{"compound": "wurtzite MgO", "space_group": "P63mc", "system": "(11-20) surface, 9.9 Å film", "method": "r2SCAN meta-GGA", "γ_surf [J m⁻²]": 1.55, "experimental value": "MgO (Fm-3m): mean surface energy = 1.04 J/m² (powder, heat of solution)"}
{"compound": "(11-20)-oriented NiAs-type CrSb surface", "system": "thickness t = 7.9 Å", "method": "DFT (PBE)", "remark": "doubtful: it includes the strain energy of another functional's geometry", "γ_surf [J m⁻²]": 1.02}
{"compound": "(10-10)-oriented ZrTa2C3 surface", "space_group": "P-3m1, No. 164", "system": "thickness t = 11.0 Å", "method": "DFT (PBEsol)", "γ_surf [J m⁻²]": 3.97}
{"compound": "(10-10)-oriented Ga5AlN6 surface", "space_group": "P31m, No. 157", "system": "thickness t = 4.8 Å", "method": "PBEsol+D3(BJ)", "remark": "doubtful: it includes the strain energy of another functional's geometry", "γ_surf [J m⁻²]": 2.44}
{"compound": "cuprite (Cu2O)", "system": "(111) face, thickness t = 9.8 Å", "method": "r2SCAN meta-GGA", "remark": "doubtful: it includes the strain energy of another functional's geometry", "γ_surf [J m⁻²]": 0.97}
{"compound": "CuInTe2", "space_group": "I-42d", "system": "(110) surface, 8.7 Å film", "method": "CHGNet 0.3.0 (machine-learned potential)", "γ_surf [J m⁻²]": 0.10}
{"compound": "(010)-oriented CaMgC2N4 surface", "space_group": "C2/m, No. 12", "system": "thickness t = 6.9 Å", "method": "DFT (PBEsol)", "γ_surf [J m⁻²]": 0.58}
{"compound": "(001)-oriented BaSn surface", "space_group": "Cmcm, No. 63", "system": "thickness t = 9.5 Å", "method": "PET-OMat-S (machine-learned potential)", "γ_surf [J m⁻²]": 0.46}
{"compound": "VCoAg", "space_group": "Imm2", "system": "(100) surface, 6.0 Å film", "method": "DFT (PBE)", "remark": "doubtful", "γ_surf [J m⁻²]": 1.91}
{"compound": "(111)-oriented vacancy-ordered double perovskite Rb2SnBr6 surface", "system": "thickness t = 6.1 Å", "method": "DFT (PBEsol)", "γ_surf [J m⁻²]": 0.06}
{"compound": "(001)-oriented monoclinic HfO2 surface", "space_group": "P2_1/c, No. 14", "system": "thickness t = 7.8 Å", "method": "SevenNet-l3i5 (machine-learned potential)", "γ_surf [J m⁻²]": 1.22}
{"compound": "(010)-oriented TaNbO5 surface", "space_group": "Cm, No. 8", "system": "thickness t = 3.9 Å", "method": "PET-OMat-S (machine-learned potential)", "γ_surf [J m⁻²]": 0.53}
{"compound": "(010)-oriented Al6As5P surface", "space_group": "Cm, No. 8", "system": "thickness t = 6.0 Å", "method": "PBE+D3", "remark": "doubtful: it includes the strain energy of another functional's geometry", "γ_surf [J m⁻²]": 0.95}
{"compound": "(11-20)-oriented In4GaP5 surface", "space_group": "R3m, No. 160", "system": "thickness t = 6.1 Å", "method": "PET-OMat-S (machine-learned potential)", "γ_surf [J m⁻²]": 0.61}
{"compound": "(11-20)-oriented Cu2GaAl2 surface", "space_group": "P3m1, No. 156", "system": "thickness t = 8.2 Å", "method": "PET-OMat-S (machine-learned potential)", "γ_surf [J m⁻²]": 0.89}
{"compound": "(10-11)-oriented SrAl2Si2 surface", "space_group": "P-3m1, No. 164", "system": "thickness t = 9.7 Å", "method": "r2SCAN meta-GGA", "remark": "doubtful: it includes the strain energy of another functional's geometry", "γ_surf [J m⁻²]": 0.63}
{"compound": "(11-20)-oriented KBiO3 surface", "space_group": "R-3c, No. 167", "system": "thickness t = 12.1 Å", "method": "DFT (PBEsol)", "remark": "doubtful: it includes the strain energy of another functional's geometry", "γ_surf [J m⁻²]": 0.83}
{"compound": "(100)-oriented CoPdSi2 surface", "space_group": "P2_1, No. 4", "system": "thickness t = 13.8 Å", "method": "SevenNet-0 (machine-learned potential)", "γ_surf [J m⁻²]": 0.72}
{"compound": "ScAlN2", "space_group": "P3m1", "system": "(11-20) surface, 10.0 Å film", "method": "PET-OMat-S (machine-learned potential)", "γ_surf [J m⁻²]": 1.34}
{"compound": "Ti2CN", "space_group": "Cmmm", "system": "(010) surface, 4.2 Å film", "method": "PET-OMAD-S (machine-learned potential)", "γ_surf [J m⁻²]": 1.78}
{"compound": "(110)-oriented In2NP surface", "space_group": "Pmc2_1, No. 26", "system": "thickness t = 16.6 Å", "method": "r²SCAN+D4", "remark": "doubtful: it includes the strain energy of another functional's geometry", "γ_surf [J m⁻²]": 0.83}
{"compound": "(010)-oriented Ta2NbN3 surface", "space_group": "Amm2, No. 38", "system": "thickness t = 8.8 Å", "method": "DFT (PBEsol)", "γ_surf [J m⁻²]": 3.38}
{"compound": "(11-20)-oriented In2Ga2AlAs5 surface", "space_group": "R3m, No. 160", "system": "thickness t = 4.2 Å", "method": "DFT (PBE)", "γ_surf [J m⁻²]": 0.40}
{"compound": "Al2PAs", "space_group": "R3m", "system": "(11-20) surface, 9.9 Å film", "method": "r2SCAN meta-GGA", "remark": "doubtful: it includes the strain energy of another functional's geometry", "γ_surf [J m⁻²]": 0.94}
{"compound": "(010)-oriented TiMo2 surface", "space_group": "Fmmm, No. 69", "system": "thickness t = 11.4 Å", "method": "DFT (PBEsol)", "remark": "doubtful: it includes the strain energy of another functional's geometry", "γ_surf [J m⁻²]": 2.64}
{"compound": "(100)-oriented ScVSi2 surface", "space_group": "Pmn2_1, No. 31", "system": "thickness t = 5.4 Å", "method": "PET-MAD-S 1.6+D3(BJ) (machine-learned potential)", "γ_surf [J m⁻²]": 2.07}
{"compound": "(11-20)-oriented GaAl3PAs3 surface", "space_group": "R3m, No. 160", "system": "thickness t = 4.0 Å", "method": "PET-MAD-S 1.6 (machine-learned potential)", "γ_surf [J m⁻²]": 0.67}
{"compound": "(10-10)-oriented delta-Ni2Al3 surface", "space_group": "P-3m1, No. 164", "system": "thickness t = 3.5 Å", "method": "DFT (PBE)", "γ_surf [J m⁻²]": 2.11}
{"compound": "La2CCl", "space_group": "R-3m", "system": "(11-20) surface, 5.7 Å film", "method": "DFT (PBEsol)", "γ_surf [J m⁻²]": 1.11}
{"compound": "(0001)-oriented Ru3Ga surface", "space_group": "P6_3/mmc, No. 194", "system": "thickness t = 6.5 Å", "method": "optB88-vdW", "remark": "doubtful: it includes the strain energy of another functional's geometry", "γ_surf [J m⁻²]": 1.68}
{"compound": "(11-20)-oriented Cd2Zn3S4Se surface", "space_group": "R3m, No. 160", "system": "thickness t = 4.0 Å", "method": "DFT (PBE)", "γ_surf [J m⁻²]": 0.24}
{"compound": "(11-20)-oriented AlCu surface", "space_group": "R-3m, No. 166", "system": "thickness t = 6.9 Å", "method": "EAM (force field)", "γ_surf [J m⁻²]": 1.47}